DFT results

When Cu at the Ag position in AgAs<sub>2</sub> (space group #14) (1/8 substitution) is calculated with r2SCAN meta-GGA, the substitutional energy is 0.0 eV. When Zn at the Cu position (next to 3 Cu and 3 Si) in Cu<sub>4</sub>Ca<sub>2</sub>SiGe (space group #164) (1/16 substitution) is calculated with HSE06 hybrid DFT, the substitutional energy is 0.2 eV. We ran HSE06 hybrid DFT on Sn at the In position in InAg<sub>2</sub>Mg<sub>2</sub> (space group #127) (1/6 substitution) (remark: doubtful: it includes the strain energy of another functional's geometry) and found that its substitutional energy is 0.2 eV. When B substituting for O in MgY3O (space group C2/m) (1 in 7) is calculated with DFT (PBEsol), the substitutional energy is 6.1 eV. When In at the Al position in Al<sub>3</sub>CuZr<sub>3</sub>Si<sub>2</sub> (space group #157) (1/9 substitution) is calculated with optB88-vdW (remark: doubtful: it includes the strain energy of another functional's geometry), the substitutional energy is 1.2 eV. We ran PET-OMat-S (machine-learned potential) on Hf at the Ca position in Cu<sub>4</sub>YCa<sub>2</sub>Ge<sub>4</sub> (space group #12) (1/6 substitution) and found that its substitutional energy is -0.2 eV. When Sc substituting for Ti (14-fold site) in Ti5Ni3 (space group P4/mmm) (1 in 20) is calculated with HSE06 hybrid DFT, the substitutional energy is 0.3 eV. We ran HSE06 hybrid DFT on O at the C position in Zr<sub>2</sub>ScMgC (space group #123) (1/6 substitution) and found that its substitutional energy is -3.9 eV. When Ti substituting for Ta in TaNi5 (space group Cmmm) (1 in 6) is calculated with HSE06 hybrid DFT (remark: doubtful: it includes the strain energy of another functional's geometry), the substitutional energy is -0.3 eV. When Sb substituting for Ta (site 3 of 4) in Ta4MoSe10 (space group Cm) (1 in 12) is calculated with rev-vdW-DF2 (remark: doubtful: it includes the strain energy of another functional's geometry), the substitutional energy is 3.8 eV. We ran DFT (PBEsol) on Pt on a lattice site in Pd (space group #225) (1/27 substitution) and found that its substitutional energy is -0.1 eV. When Mg substituting for W in WP2 (space group Cmc21) (1 in 12) is calculated with HSE06 hybrid DFT, the substitutional energy is 1.9 eV. We ran r2SCAN+rVV10 on As at the Se position (site 4 of 6) in HgCd<sub>5</sub>Se<sub>6</sub> (space group #8) (1/18 substitution) (remark: doubtful: it includes the strain energy of another functional's geometry) and found that its substitutional energy is 2.2 eV. We ran BEEF-vdW on W at the Cu position in L10 CuAu (space group #123) (1/16 substitution) and found that its substitutional energy is 2.4 eV. We ran r2SCAN+SOC on As substituting for Ge in ZrNiGe (space group P4/nmm) (1 in 8) and found that its substitutional energy is -0.6 eV. We ran r2SCAN meta-GGA on Li substituting for Mg (13-fold site) in Mg6YAg4 (space group P-6m2) (1 in 18) and found that its substitutional energy is 0.1 eV. We ran r2SCAN meta-GGA on Ga at the In position (site 2 of 2) in In<sub>3</sub>RhMg<sub>12</sub> (space group #123) (1/6 substitution) and found that its substitutional energy is 0.1 eV. We ran DFT-LDA on Nb substituting for Hf in Hf4RuRh3 (space group I4/mmm) (1 in 16) (remark: doubtful: it includes the strain energy of another functional's geometry) and found that its substitutional energy is 1.4 eV. When Zn at the In position in Ga<sub>5</sub>InSb<sub>6</sub> (space group #1) (1/4 substitution) is calculated with DFT-LDA (remark: doubtful: it includes the strain energy of another functional's geometry), the substitutional energy is 0.1 eV. When Ge at the Sb position (site 1 of 3) in Ga<sub>7</sub>As<sub>4</sub>Sb<sub>3</sub> (space group #1) (1/6 substitution) is calculated with HSE06 hybrid DFT (remark: doubtful), the substitutional energy is 0.9 eV. We ran SOGGA11 on S at the O position (next to 4 V) in V<sub>2</sub>Si<sub>2</sub>O<sub>7</sub> (space group #227) (1/28 substitution) (remark: doubtful: it includes the strain energy of another functional's geometry) and found that its substitutional energy is 4.3 eV. We ran WC on Mo at the Al position (next to 6 Al and 6 Co) in Al<sub>5</sub>Co<sub>2</sub> (space group #194) (1/20 substitution) (remark: doubtful: it includes the strain energy of another functional's geometry) and found that its substitutional energy is 1.5 eV. We ran r2SCAN+rVV10 on Fe_Mn in HgMnCd2Te4 (space group Pmm2) (substituted fraction x = 1/4) and found that its substitutional energy is 1.4 eV. We ran r2SCAN+rVV10 on Zn at the Si position in SiS<sub>2</sub> (space group #14) (1/12 substitution) (remark: doubtful: it includes the strain energy of another functional's geometry) and found that its substitutional energy is 3.1 eV.